We ran DFT-r2SCAN on Cu2GeO5 [Pm] and found that its atomic volume is 11 Å3/atom. We ran r2SCAN+U on copper peroxide [Pbca] and found that its ΔE$_{f}$ is -0.4 eV per atom. We ran r2SCAN+rVV10 on Sn2WO7 [P21] and found that its D$_{calc}$ is 7.42 g/cm3, its energy above the lowest-energy combination of other phases is 27 meV per atom and its cohesive energy is 5.60 eV per atom. We ran r2SCAN+U on Li2FeCrO4 [I-4m2] and found that its calculated minimum direct band gap is 2.44 eV. We ran r2SCAN+rVV10 on ScTeI [Pmmn] and found that its atomic volume is 34 Å3/atom. When BaRuI6 [P-1] is calculated with r2SCAN+rVV10, the net magnetic moment μ is 0.0 μB/atom. We ran DFT-r2SCAN on SrSc$_{3}$As$_{3}$ (strontium scandium arsenide) [P4/nmm] (remark: the magnetic order is undecided) and found that its net magnetic moment μ is 0.1 μB/atom. We ran DFT-r2SCAN on Nb$_{3}$C$_{3}$Sb [I4/mmm] and found that its net magnetic moment μ is 0.0 μB/atom.